First-principles data

compound  space group  functional  remark  result
TiVMo<sub>3</sub>  Cmcm  DFT-r2SCAN  -  unsigned quadrupole coupling constant (QCC) of V 0.842 MHz; highest zero-field quadrupole resonance frequency of the V nuclei 0.175 MHz
Sc<sub>5</sub>SbSe<sub>5</sub>  C2/m  DFT-r2SCAN  -  modulus of rigidity (G) 45.8 GPa; Young's modulus 113 GPa; Poisson ratio 0.23; theoretical density 4.87 g/cm3; bulk modulus B 68.8 GPa; universal anisotropy 0.56
Sr<sub>5</sub>Sb<sub>3</sub>O  I4/mcm  r²SCAN+rVV10  -  energy above the hull (EAH) 28 meV per atom; cohesive energy of the solid 3.99 eV atom⁻¹; theoretical density 4.77 g/cm3; heat of formation with spin-orbit effects included -1.665 eV atom⁻¹
K<sub>3</sub>CaCr<sub>2</sub>Cl<sub>9</sub>  P-3m1  r²SCAN+U+rVV10  -  calculated VBM–CBM gap 0.00 eV
Ba<sub>8</sub>IrF<sub>2</sub>  C2/m  r²SCAN+rVV10  -  elastic stiffness C46 -0.6 GPa
Eu<sub>2</sub>FeVO<sub>6</sub>  P2<sub>1</sub>/c  r²SCAN+U  -  EFG tensor eigenvalue V<sub>zz</sub> for Fe 1.67 ×10²¹ V/m²; electric field gradient asymmetry η at the iron nucleus 0.27; EFG tensor eigenvalue V<sub>zz</sub> for V 5.57 ×10²¹ V/m²; electric field gradient asymmetry η at the vanadium nucleus 0.30; unsigned quadrupole coupling constant (QCC) of V 7.00 MHz; highest zero-field quadrupole resonance frequency of the V nuclei 1.49 MHz
V6MoRh5  P2/m  DFT-r2SCAN  -  Bader volume averaged over V sites 9.8 Å³; Bader volume averaged over Mo sites 16.8 Å³; Bader volume averaged over Rh sites 17.8 Å³
Ag3NbCl8  C222  r²SCAN+rVV10  -  Bader volume averaged over Ag sites 20.8 Å³; Bader volume averaged over Nb sites 10.9 Å³; Bader volume averaged over Cl sites 28.7 Å³
NdGdCu2O2S2  P4mm  DFT-r2SCAN  -  effective mass of electrons 0.41 m₀
SrAuNpTe<sub>3</sub>  Cmcm  r²SCAN+rVV10  -  Au–Te nearest-neighbor distance 2.76 Å; Np–Te nearest-neighbor distance 3.16 Å; Sr–Te nearest-neighbor distance 3.36 Å
LaCu<sub>13</sub>  Fm-3c  DFT-r2SCAN  metallic, and in good metals electrons carry most of the heat  B/G 3.11; compressional wave velocity 4.70 km/s; transverse sound velocity 2.23 km/s; average sound speed v<sub>avg</sub> 2.51 km/s; Debye temperature (Θ<sub>D</sub>) 313 K; κ<sub>ph</sub>,min 0.90 W/mK
BaCa<sub>2</sub>GeBr<sub>8</sub>  P2/m  r²SCAN+rVV10  -  E<sub>form</sub> -1.86 eV atom⁻¹